Simulation summary

Within rev-vdW-DF2//r2SCAN+rVV10, the etch step (*O)SiF3 + H(g) → *O• + SiHF3(g) (H• breaking the last Si-O back bond, from the Si side; once the site has reacted with 1 HF) on α-quartz SiO2(0001) slab terminated with 9.7 fluorine atoms per nm² (computational cell spanning 1.44 nm² in the surface plane) (remark: not checked against measurements) is found to have an initial-state adsorption energy Ead (negative for binding) of -0.04 eV, an E_rxn (non-interacting products minus non-interacting reactants) of 1.77 eV, an energy change on forming the adsorbed products from the separated reactants of 1.38 eV and an E_des of the gaseous product of 0.39 eV.